Calculated properties

| crystal | symmetry | system | method | remark | electronic density of states near the Fermi level (within about 0.4 eV) [states/eV per atom] |
|---|---|---|---|---|---|
| orthorhombic MoReS2Te2 | Imm2, #44 | Sb at the S position (next to 2 Mo and 1 Re), 6.25% Sb | LDA | - | 0.426 |
| trigonal tin hafnium niobium sulfide (SnHfNb2S8) | P3m1, #156 | neutral Nb interstitial, 48-atom cell | LDA | - | 0.362 |
| trigonal hafnium niobium sulfide (HfNbS4) | P-3m1, #164 | - | PBE+D3(BJ) | - | 0.347 |
| cubic Pt | Fm-3m, #225 | - | r2SCAN | doubtful | 1.483 |
| trigonal NbSnS2Se2 | P3m1, #156 | Bi at the S position (next to 3 Nb), 1 in 8 | LDA | - | 0.378 |
| Zr2CN | R-3m | - | PBE | - | 0.254 |
| tetragonal Mg2AgAu intermetallic | P4/mmm, #123 | - | LDA | - | 0.278 |
| Hf2Ti4C3N3 | C2 | - | r²SCAN+D3(BJ)-ATM | - | 0.294 |